Computed values

At the r2SCAN+rVV10 level, ordered Cd0.5Zn0.5As2 (space group No. 22) shows a theoretical density of 5.76 g/cm³ and an atomization energy per atom of 2.68 eV per atom.
According to r2SCAN, SrCu2As2 (space group No. 139) has a theoretical density of 6.38 g/cm³, a formation energy with respect to competing phases of 10 meV/atom and an electronic density of states at the Fermi level N(EF) of 0.34 per eV per atom.
According to r2SCAN+rVV10, BaBi2Sb (space group No. 123) has a theoretical density of 8.68 g/cm³, a formation energy with respect to competing phases of 98 meV/atom, an atomization energy per atom of 3.08 eV per atom and an electronic density of states at the Fermi level N(EF) of 0.50 per eV per atom.
At the r2SCAN level, Ti2TcRu (space group No. 123) shows a theoretical density of 8.38 g/cm³, a formation energy with respect to competing phases of 11 meV/atom, an atomization energy per atom of 6.17 eV per atom and an electronic density of states at the Fermi level N(EF) of 0.52 per eV per atom.
According to r2SCAN, CaTiOF4 (space group No. 15) has a theoretical density of 3.06 g/cm³ and an atomization energy per atom of 5.71 eV per atom.
At the r2SCAN level, Nb3O7F (space group No. 65) shows a theoretical density of 4.35 g/cm³ and an atomization energy per atom of 6.53 eV per atom. In the lab, Nb3O7F (Cmmm) shows a density of 4.37 g/cm³ (orthorhombic, calculated from X-ray cell).
At the r2SCAN level, B4P4N4Se3 (space group No. 8) shows a theoretical density of 2.31 g/cm³ and an atomization energy per atom of 5.09 eV per atom.
According to r2SCAN, ScHfP2 (space group No. 166) has a theoretical density of 6.50 g/cm³, a formation energy with respect to competing phases of 7 meV/atom, an atomization energy per atom of 5.87 eV per atom and an electronic density of states at the Fermi level N(EF) of 0.35 per eV per atom.
According to r2SCAN, Rh5Sn7 (space group No. 107) has a theoretical density of 9.46 g/cm³, a formation energy with respect to competing phases of -6 meV/atom, an atomization energy per atom of 4.62 eV per atom and an electronic density of states at the Fermi level N(EF) of 0.35 per eV per atom.
At the r2SCAN level, CeNd2TiO7 (space group No. 36) shows a theoretical density of 6.50 g/cm³ and a formation energy with respect to competing phases of 51 meV/atom.
According to PBEsol, ScMgCu2 (space group Fm-3m) has a theoretical density of 5.20 g/cm³ and an electronic density of states at the Fermi level N(EF) of 0.63 per eV per atom.
At the r2SCAN level, ordered Mg0.8Zn0.2Te (space group No. 160) shows a theoretical density of 4.06 g/cm³, a formation energy with respect to competing phases of 13 meV/atom and an atomization energy per atom of 2.92 eV per atom.
According to r2SCAN+rVV10, Hg2UO4 (space group No. 166) has a theoretical density of 10.44 g/cm³, a formation energy with respect to competing phases of -2 meV/atom and an atomization energy per atom of 4.68 eV per atom.
At the r2SCAN level, NaAl5Ti2O12 (space group No. 55) shows a theoretical density of 3.64 g/cm³, a formation energy with respect to competing phases of -6 meV/atom and an atomization energy per atom of 6.36 eV per atom. Experiment gives it a density of 3.6 g/cm³ (single crystal, X-ray density, Weissenberg X-ray diffraction).
At the r2SCAN+rVV10 level, Bi2MgTe3I2 (space group No. 164) shows a theoretical density of 6.30 g/cm³, a formation energy with respect to competing phases of 13 meV/atom and an atomization energy per atom of 2.78 eV per atom.
According to r2SCAN+rVV10, Ba2IrPdI (space group No. 187) has a theoretical density of 7.23 g/cm³, an atomization energy per atom of 4.51 eV per atom and an electronic density of states at the Fermi level N(EF) of 0.23 per eV per atom.
At the r2SCAN level, InSn2I4Cl (space group No. 140) shows a theoretical density of 5.21 g/cm³, a formation energy with respect to competing phases of 31 meV/atom and an atomization energy per atom of 2.53 eV per atom.
According to r2SCAN+rVV10, RbZnAs (space group P4/nmm) has a theoretical density of 4.91 g/cm³ and an atomization energy per atom of 2.39 eV per atom.
According to r2SCAN, MgHf2S4 (space group No. 10) has a theoretical density of 6.17 g/cm³, a formation energy with respect to competing phases of 72 meV/atom, an atomization energy per atom of 5.42 eV per atom and an electronic density of states at the Fermi level N(EF) of 0.33 per eV per atom.
At the r2SCAN+rVV10 level, KBi2CuS4 (space group C2/m) shows a theoretical density of 5.47 g/cm³, a formation energy with respect to competing phases of 40 meV/atom and an atomization energy per atom of 3.43 eV per atom.
At the r2SCAN+rVV10 level, BaCaAs2O7 (space group No. 14) shows a theoretical density of 4.11 g/cm³, a formation energy with respect to competing phases of 32 meV/atom and an atomization energy per atom of 5.08 eV per atom.
According to PBEsol, U2Ru3Ga (space group No. 166) has a theoretical density of 14.34 g/cm³ and an electronic density of states at the Fermi level N(EF) of 1.38 per eV per atom.
At the r2SCAN level, NaCl-type tin monosulfide shows a theoretical density of 5.10 g/cm³, a formation energy with respect to competing phases of 96 meV/atom, an atomization energy per atom of 3.50 eV per atom and an electronic density of states at the Fermi level N(EF) of 0.01 per eV per atom. Experiment gives SnS (Pnma) a cohesive energy of 682 kJ/mol (heats of formation). Experiment gives SnS (orthorhombic, Pnma) a density of 5.22 g/cm³ (298 K).
At the r2SCAN level, CeRhGeN (space group P4/nmm) shows a theoretical density of 7.94 g/cm³, a formation energy with respect to competing phases of -43 meV/atom, an atomization energy per atom of 5.69 eV per atom and an electronic density of states at the Fermi level N(EF) of 0.32 per eV per atom.